La₆P₂SeS₃ (No. 5) | BEEF-vdW | calculated band gap 0.00 eV